## a-InGaZnO₄ (low density, 5.53 g/cc), H atom (neighbours Ga at 1.56 Å (which has 3 O), In at 2.31 Å (4 O); nearest O at 2.58 and 2.76 Å) at an O vacancy holding one H (charge -1; as H on metal; the missing O was bonded to 1 In and 2 Ga; nearest metals Ga at 1.6 Å, In at 2.3 Å, Ga at 2.6 Å, Zn at 3.5 Å and Ga at 3.5 Å)
LAK on r²SCAN geometries results
remark: such values missed their lab check, which had only other elements; a learned potential made the glass; metals trap two of the electrons, and in HSE06 such forms are almost never as stable as charge +1; includes a lasting rearrangement of the glass
²H quadrupole coupling constant C_Q: 0.079 MHz
EFG asymmetry parameter η: 0.13